AlB2-type magnesium diboride, niobium-on-magnesium substitution (Nb_Mg), 1 in 8; PBEsol; average DOS within approximately ±0.4 eV of the Fermi level 0.280 states/eV per atom
triclinic SrMo3W3S8 (P1, triclinic); PBEsol; average DOS within approximately ±0.4 eV of the Fermi level 0.512 states/eV per atom; ΔH_mix relative to SrMo6S8 (R-3) and SrW6S8 (R-3) -5.946 meV per atom
HfTi5C3 (C2/m), neutral Ti vacancy (site 3 of 4), 36-atom cell; r²SCAN+D3(BJ)-ATM; average DOS within approximately ±0.4 eV of the Fermi level 0.643 states/eV per atom
monoclinic ZrPd3Ge3Si (Pm, monoclinic); HSE12; average DOS within approximately ±0.4 eV of the Fermi level 0.330 states/eV per atom
Sc9Ga3O2 (P-3m1), neutral Sc vacancy (14-fold site), 28-atom cell; HSE06; average DOS within approximately ±0.4 eV of the Fermi level 0.668 states/eV per atom
TiNb2Al2 (P4/mbm); HSE06; average DOS within approximately ±0.4 eV of the Fermi level 0.526 states/eV per atom
orthorhombic Mg4YCu (Cmmm, orthorhombic), calcium-on-magnesium substitution (Ca_Mg) (site 6 of 6), 1 in 32; PBEsol; average DOS within approximately ±0.4 eV of the Fermi level 0.544 states/eV per atom
tetragonal HfZrPd2Cu2Al2 (P-4m2, tetragonal); SOGGA11; average DOS within approximately ±0.4 eV of the Fermi level 0.414 states/eV per atom
Cr3PdN (Pm-3m), O substituting for N, 25% O; rMS-RPBEl (remark: not the ground state; doubtful); average DOS within approximately ±0.4 eV of the Fermi level 1.191 states/eV per atom
monoclinic Nb2Mo8CuPtAl4 (Cm, monoclinic); HSE06; average DOS within approximately ±0.4 eV of the Fermi level 0.420 states/eV per atom
trigonal niobium monosulfide (NbS) (P-3m1, trigonal), bismuth-on-niobium substitution (Bi_Nb), 1 in 18; r2SCAN; average DOS within approximately ±0.4 eV of the Fermi level 0.583 states/eV per atom
tetragonal PtNi4 (I4/m, tetragonal), neutral nickel-site vacancy (V_Ni), 30-atom cell; SOGGA11; average DOS within approximately ±0.4 eV of the Fermi level 1.606 states/eV per atom; spin polarization near the Fermi level -48.88 %; total spin moment per cell 16.54 μ_B; largest local magnetic moment (spin contribution) 0.693 μ_B
cubic VMoMn4 (F-43m, cubic), titanium-on-manganese substitution (Ti_Mn), 1 in 16; LDA; average DOS within approximately ±0.4 eV of the Fermi level 1.464 states/eV per atom
Ag6Cu5Al (Amm2), neutral Cu vacancy (next to 4 Ag, 2 Al and 6 Cu), 36-atom cell; BEEF-vdW; average DOS within approximately ±0.4 eV of the Fermi level 0.308 states/eV per atom
cubic HfRhCuZn (F-43m, cubic); r²SCAN+D3(BJ)+SOC; average DOS within approximately ±0.4 eV of the Fermi level 0.582 states/eV per atom
hexagonal Bi3Se3O (P6_3/m, hexagonal), chlorine-on-oxygen substitution (Cl_O), 1 in 4; PBEsol (remark: doubtful); average DOS within approximately ±0.4 eV of the Fermi level 0.289 states/eV per atom